Q: What does HSE06 give for Cu on Ti's site in anatase TiO2 (I41/amd) (charge +1, spin 2, about Cs symmetry, nucleus: Cu with 6 O at 1.94 to 2.04 Å, part of the defect and with the most spin) (remark: transition-metal guests' couplings missed their lab check; a lower, rearranged state exists; the orbital term is left out, and may be large)?
A: The ⁶³Cu anisotropic HFCC T with A∥ = A_iso + 2T is 4.48 MHz.

Q: What does PBEsol on HSE06 geometries give for the C_O–Cu_i complex in low quartz (SiO2) (charge 0, spin 1/2, about C1 symmetry, nucleus: Cu with 1 C at 1.82 Å and 1 O at 1.94 Å, part of the defect, 1.82 Å from the atom with the most spin) (remark: transition-metal guests' couplings missed their lab check; the orbital term is left out, and may be large)?
A: The ⁶³Cu anisotropic HFCC T with A∥ = A_iso + 2T is -66.8 MHz.

Q: What does PBEsol on HSE06 geometries give for a Cu_Ga center in β-Ga2O3 (charge 0, spin 1, on the Ga site with 6 O at a mean 2.00 Å, about Cs symmetry, nucleus: Cu with 6 O at 1.94 to 2.05 Å, part of the defect and with the most spin) (remark: transition-metal guests' couplings missed their lab check; the orbital term is left out, and may be large)?
A: The ⁶³Cu anisotropic HFCC T with A∥ = A_iso + 2T is -12.7 MHz.